Computed values

1. 2H-WSe2 (P63/mmc) with Te on 2.08% of the Se sites (6.7×10²⁰ cm⁻³), bulk layered crystal, periodic array of neutral dopants, at the undoped r2SCAN+rVV10 lattice, no spin-orbit coupling: LAK on r2SCAN+rVV10 geometries (remark: not checked against measurements) conduction valley energy at k = K + 0.25(H − K) relative to the CBM in the undoped host 0.262 eV, doped-minus-undoped energy of the conduction valley at 0.25 of the way from K to H relative to the conduction band edge 0.026 eV, energy separation of the K valence valley below the VBM in the pristine host 0.222 eV, doping-induced change in the depth of the K valence valley below the VBM -0.012 eV
2. Ti-doped 2H-MoSe₂ (P63/mmc) with 4.17% of Mo sites substituted (6.7×10²⁰ cm⁻³), non-SOC calculation, bulk layered phase, ordered array of charge-neutral dopants, undoped lattice constants from r2SCAN+rVV10: LAK on r2SCAN+rVV10 geometries (remark: not checked against measurements) conduction valley energy at k = K + 0.25(H − K) relative to the CBM in the undoped host 0.172 eV, doped-minus-undoped energy of the conduction valley at 0.25 of the way from K to H relative to the conduction band edge 0.002 eV, energy separation of the K valence valley below the VBM in the pristine host 0.315 eV, doping-induced change in the depth of the K valence valley below the VBM -0.073 eV
3. Re-doped 2H-MoSe₂ (P63/mmc) with 4.17% of Mo sites substituted (6.7×10²⁰ cm⁻³), non-SOC calculation, bulk layered phase, ordered array of charge-neutral dopants, undoped lattice constants from r2SCAN+rVV10: r2SCAN on r2SCAN+rVV10 geometries (remark: not checked against measurements) conduction valley energy at k = K + 0.25(H − K) relative to the CBM in the undoped host 0.179 eV, energy separation of the K valence valley below the VBM in the pristine host 0.323 eV, doping-induced change in the depth of the K valence valley below the VBM 0.000 eV
4. F-doped 2H-WSe₂ (P63/mmc) with 1% of Se sites substituted (3.2×10²⁰ cm⁻³), layered bulk, q = 0 dopants in a periodic supercell, cell fixed at the host r2SCAN+rVV10 lattice, dopant site m, spin-orbit coupling not included: TASK on r2SCAN+rVV10 geometries (remark: not checked against measurements; another form is close in energy, and other methods may prefer it) conduction valley energy at k = K + 0.25(H − K) relative to the CBM in the undoped host 0.186 eV, doped-minus-undoped energy of the conduction valley at 0.25 of the way from K to H relative to the conduction band edge -0.040 eV, energy separation of the K valence valley below the VBM in the pristine host 0.222 eV, doping-induced change in the depth of the K valence valley below the VBM 0.003 eV